{"compound": "tetragonal LaCo₂GeSi", "space_group": "I4mm", "method": "r2SCAN meta-GGA", "enthalpy of formation [eV/atom]": -0.59}